We ran ωB97X-D3(BJ) on gaseous NO3⁺ (triplet, in loosely held pieces, cation of: the neutral radical of the nitrato ligand) and found that its least positive Hirshfeld charge on one O atom is 0.06 e, its most positive Hirshfeld charge on one O atom is 0.22 e, its Hirshfeld charge on the N atom is 0.50 e, its lowest Hirshfeld spin population on one O atom is 0.00, its highest Hirshfeld spin population on one O atom is 2 and its Hirshfeld spin population on the N atom is 0.00.

When gaseous (SiMe2OMe)2O⁺ (doublet, rearranged, cation of: 1,3-dimethoxytetramethyldisiloxane) is calculated with ωB97X-D3(BJ), the least positive Hirshfeld charge on one O atom is -0.34 e, the most positive Hirshfeld charge on one O atom is -0.10 e, the Hirshfeld charge on each Si atom is 0.53 e, the lowest Hirshfeld spin population on one O atom is 0.00, the highest Hirshfeld spin population on one O atom is 0.21 and the Hirshfeld spin population on each Si atom is 0.02.